Simulation summary

a bilayer of BiTeCl (Te-Bi-Cl from the bottom) in AbC AcB stacking (site letters run upward through the stack, cations lowercase and anions uppercase) was studied in optB86b-vdW (remark: not checked against measurements; sensitive to the choice of valence shells), where its distance from the top atomic plane of the lower layer to the bottom atomic plane of the upper layer equals 3.023 Å. a parallel bilayer of GaSe-type AlSe on GaSe in AbbA BccB stacking (stacking listed bottom to top, anions in uppercase, layers strained to a common in-plane lattice constant) was studied in DFT (LDA) (remark: not checked against measurements), where its distance from the top atomic plane of the lower layer to the bottom atomic plane of the upper layer equals 3.145 Å, its electrostatic potential jump from the vacuum below to the vacuum above equals 29.0 mV, its rigid-layer shear (C) mode frequency equals 14.4 cm⁻¹ and its layer-breathing mode (LBM) frequency for rigid layers equals 26.9 cm⁻¹. Within r2SCAN+rVV10, SnSSe stacked AbC AcB on a HfSe$_2$ layer, its S side down and Se side up (S-Sn-Se) (stacking listed bottom to top, anions in uppercase, layers strained to a common in-plane lattice constant) (remark: not checked against measurements) is found to have a distance from the top atomic plane of the lower layer to the bottom atomic plane of the upper layer of 3.085 Å, an electrostatic potential jump from the vacuum below to the vacuum above of 300.8 mV, a rigid-layer shear (C) mode frequency of 15.1 cm⁻¹, a layer-breathing mode (LBM) frequency for rigid layers of 28.1 cm⁻¹ and a sheet density of electrons donated by the lower layer to the upper layer of 0.97 ×10¹² cm⁻². a SnSSe (S-Sn-Se from the bottom) on SnSe$_2$ bilayer in AbC AbC stacking (stacking listed bottom to top, anions in uppercase, layers strained to a common in-plane lattice constant) was studied in DFT (LDA) (remark: not checked against measurements), where its distance from the top atomic plane of the lower layer to the bottom atomic plane of the upper layer equals 2.666 Å, its electrostatic potential jump from the vacuum below to the vacuum above equals 124.0 mV, its rigid-layer shear (C) mode frequency equals 23.4 cm⁻¹ and its layer-breathing mode (LBM) frequency for rigid layers equals 29.9 cm⁻¹.